Computed values

When MnF3 (monoclinic, C2/c) is measured, the ordered moment is 4 μB (for Mn, neutron diffraction). DFT (r2SCAN) gives rhombohedral manganic fluoride (MnF3) (#167) a largest site-resolved magnetic moment of 3.36 Bohr magnetons, a magnetisation μ_0M of 0.86 T, a magnitude of the spin polarisation P at the Fermi energy of 100 % and an energy of the lowest non-ferromagnetic order relative to the ferromagnetic state of 22.9 meV per magnetic atom. an optimally tuned hybrid with spin-orbit coupling gives CaNb2O6 (Pbcn) a computed E_g of 6.1 eV. DFT (r2SCAN) gives tetragonal Mg2Ir5GaB2 (#127) a degree of elongation of the equilibrium particle shape of 1.12, a flatness of the minimum-surface-energy crystal shape of 1, a Wulff area fraction of the main facet family of 33 %, a surface energy weighted by Wulff facet area fractions of 2.182 J/m2, a ΔE_f (5 nm particle) of -0.364 eV per atom and a sphericity Ψ of the equilibrium particle shape of 0.96. DFT (r2SCAN) gives a (101)-oriented surface of tetragonal dinickel silicide (Ni2Si) (#139) (NM calculation) a specific surface energy of 1.6 J/m2. r2SCAN+rVV10 predicts that monoclinic AgW2SbO8 (#12) has a ρ of 7.59 g/cc, a formation energy with respect to competing phases of 69 meV per atom and a cohesive energy of the solid of 5.67 eV per atom. DFT (r2SCAN) predicts that monoclinic Pd7In3 (#12) has an average energy of a set of vacancies of 0.91 eV. DFT (r2SCAN) gives a tetragonal CdIn2GeAs4(102) slab (#121) a non-dissociative H2O adsorption energy with the r2SCAN functional of -0.80 eV. DFT (r2SCAN) predicts that a hexagonal Ti3Nb2Ge3(11-22) slab (#193) has an electron work function of 4.1 eV. RPBE gives a tetragonal LaAl12(100) slab (#139) (slab: large) a RPBE adsorption energy of O of -1.609 eV. r2SCANh gives triclinic ordered Ga1.75Al0.25O3 (#2) a magnetization M of 0.0 μ_B/atom. r2SCAN+rVV10 predicts that an orthorhombic GaTeI(010) slab (#62) has a specific surface energy of 0.1 J/m2. Experimentally, AgGaTe2 (I-42d) has a band gap of 1.32 eV (chalcopyrite, 298 K, direct). an optimally tuned hybrid with spin-orbit coupling predicts that chalcopyrite silver gallium ditelluride has a computed E_g of 1.1 eV. DFT (r2SCAN) gives the (10-1) surface of Tb4Co2C3 (P2/m) an electron work function of 4.2 eV. DFT (r2SCAN) gives orthorhombic SrPdCd2 (#63) an average volume per atom of 24 Å³/atom. DFT (r2SCAN) predicts that monoclinic RbAgZrS3 (#11) has a ρ of 4.23 g/cc, a formation energy with respect to competing phases of -32 meV per atom and a cohesive energy of the solid of 4.42 eV per atom. r2SCAN+rVV10 gives orthorhombic Ca2Pd2Bi (#71) an average volume per atom of 23 Å³/atom. r2SCAN+rVV10 gives tetragonal distrontium zinc disilicate (Sr2ZnSi2O7) (#113) an average volume per atom of 14 Å³/atom. the study of a defect in HSE06 (with r2SCAN's lattice and size correction) gives S on P's site in Be2Sn2As3P (C2) an E_C − E_D (HSE06) of 0.17 eV, an acceptor transition level of the defect above the valence band maximum (HSE06) of 1.27 eV and a min(E_T − E_V, E_C − E_T) for the deepest defect level in HSE06 of 0.17 eV. r2SCAN+rVV10 gives tetragonal SnBi (#119) a magnetization M of 0.0 μ_B/atom. DFT (r2SCAN) gives orthorhombic Na2CuAlP2 (#72) an ε_∞ (r2SCAN) of 7.71. Experiment gives Al2O3 (R-3c) a density of 3.98 g/cm³ (ceramic, sintered). Experiment gives Al2O3 (hexagonal, R-3c) a cohesive energy of 6.342 eV per atom (0 K). DFT (r2SCAN) gives corundum (aluminum(III) oxide) (NM calculation) a ρ of 3.98 g/cc and a cohesive energy of the solid of 6.45 eV per atom. r2SCAN+rVV10 gives Nb2Se (P4/nmm) a ρ of 7.71 g/cc, a formation energy with respect to competing phases of 7 meV per atom, a cohesive energy of the solid of 6.04 eV per atom and a DOS at the Fermi level of 0.61 per eV per atom. r2SCAN+rVV10 gives monoclinic La4SnI5 (#12) a ρ of 5.47 g/cc, a formation energy with respect to competing phases of 24 meV per atom, a cohesive energy of the solid of 4.23 eV per atom and a DOS at the Fermi level of 0.53 per eV per atom. hybrid DFT (HSE06) gives monoclinic FeAl31Bi16P16 (#5) a computed E_g of 0.9 eV.